Computed values

Compound; Symmetry; System; Theory; Remark; Result
ScHfIrCo; F-43m; +1% biaxial strain in the (110) plane; PBEsol; -; "atomic orbital magnetic moment (most magnetic element) 0.046 μB; strain energy 2.403 meV per atom; average in-plane stress (tensile positive) 2.513 GPa"
Mn3FeNi4; P4/mmm; -; rVV10; -; "atomic orbital magnetic moment (most magnetic element) 0.014 μB; Poisson's ratio (Hill) 0.330; speed of sound (longitudinal, polycrystalline) 5.634 km s⁻¹; transverse acoustic velocity v_T in polycrystalline form 2.839 km s⁻¹; Debye characteristic temperature from elastic data 410.8 K"
Ni2MnGa; I4/mmm; at 15 GPa; N12; -; atomic orbital magnetic moment (most magnetic element) 0.028 μB
MnPd2In; Fm-3m; (001)-plane biaxial strain: +2%; LDA; -; "atomic orbital magnetic moment (most magnetic element) 0.020 μB; strain energy 0.447 meV per atom; average in-plane stress (tensile positive) 0.609 GPa"
CrRh3; Pm-3m; (001)-plane biaxial strain: +2%; PBEsol; -; "atomic orbital magnetic moment (most magnetic element) -0.001 μB; strain energy 14.29 meV per atom; average in-plane stress (tensile positive) 8.587 GPa"
L12 Fe3Ga; Pm-3m; -; PBEsol; -; atomic orbital magnetic moment (most magnetic element) 0.059 μB
Ni3Cd; Pmm2; -; PBEsol; -; atomic orbital magnetic moment (most magnetic element) 0.032 μB
D03-ordered triiron aluminide; -; -3.6% uniaxial deformation along [111]; PBEsol; -; "atomic orbital magnetic moment (most magnetic element) 0.049 μB; strain energy 18.73 meV per atom; axial stress under uniaxial loading (tensile positive) -15.16 GPa"
Ru2CoPt4Cu; P4/mmm; -; rVV10; -; "atomic orbital magnetic moment (most magnetic element) 0.064 μB; Poisson's ratio (Hill) 0.311; speed of sound (longitudinal, polycrystalline) 4.681 km s⁻¹; transverse acoustic velocity v_T in polycrystalline form 2.450 km s⁻¹; Debye characteristic temperature from elastic data 333.1 K"
MnFeS2; P-4m2; -1.5% biaxial strain parallel to (001), zero out-of-plane strain; rev-vdW-DF2; "not the ground state; doubtful"; "atomic orbital magnetic moment (most magnetic element) 0.013 μB; strain energy 3.320 meV per atom; average in-plane stress (tensile positive) -1.653 GPa"
MnCoAl2; P4/mmm; using the MnCoZn2 cell parameters; r2SCAN; doubtful; atomic orbital magnetic moment (most magnetic element) 0.010 μB
inverse Heusler Fe2CoSi; -; +3% biaxial strain parallel to (001), zero out-of-plane strain; PBEsol; -; "atomic orbital magnetic moment (most magnetic element) 0.034 μB; strain energy 28.61 meV per atom; average in-plane stress (tensile positive) 13.68 GPa"
TaTiCoIn; P4mm; using the HfTiCoIn cell parameters; PBEsol; -; atomic orbital magnetic moment (most magnetic element) 0.053 μB
CrFeIr2; Pmmm; +3% biaxial strain parallel to (001), zero out-of-plane strain; PBEsol; doubtful; "atomic orbital magnetic moment (most magnetic element) 0.096 μB; strain energy 47.28 meV per atom; average in-plane stress (tensile positive) 18.45 GPa"
FeNi; P4/mmm; using the FePt cell parameters; PBEsol; -; atomic orbital magnetic moment (most magnetic element) 0.072 μB
MnCr3Te4; P-42m; -; LDA; -; "atomic orbital magnetic moment (most magnetic element) 0.050 μB; Poisson's ratio (Hill) 0.413; speed of sound (longitudinal, polycrystalline) 2.298 km s⁻¹; transverse acoustic velocity v_T in polycrystalline form 0.887 km s⁻¹; Debye characteristic temperature from elastic data 104.8 K"
MnCoFe2; P4/mmm; -; PBEsol; -; atomic orbital magnetic moment (most magnetic element) 0.049 μB
MnFe2B4; Immm; -; r²SCAN+rVV10; doubtful; atomic orbital magnetic moment (most magnetic element) -0.008 μB
HfMnCoPt; Pmmm; -; GAM; -; atomic orbital magnetic moment (most magnetic element) 0.011 μB
MnAgCuAl; F-43m; (001)-plane biaxial strain: -1%; PBEsol; -; "atomic orbital magnetic moment (most magnetic element) 0.003 μB; strain energy -0.210 meV per atom; average in-plane stress (tensile positive) -0.046 GPa"
CoIr3; I4/mmm; -; r2SCAN; doubtful; atomic orbital magnetic moment (most magnetic element) 0.038 μB
CrAl3; I4/mmm; -2% uniaxial strain along [001]; r2SCAN; "not the ground state; doubtful"; "atomic orbital magnetic moment (most magnetic element) -0.004 μB; strain energy 3.374 meV per atom; axial stress under uniaxial loading (tensile positive) -3.668 GPa"
MnTe; F-43m; -; LDA; -; atomic orbital magnetic moment (most magnetic element) 0.051 μB
inverse Heusler Mn2CoGe; -; (001)-plane biaxial strain: -2.25%; PBEsol; -; "atomic orbital magnetic moment (most magnetic element) 0.017 μB; strain energy 6.705 meV per atom; average in-plane stress (tensile positive) -4.257 GPa"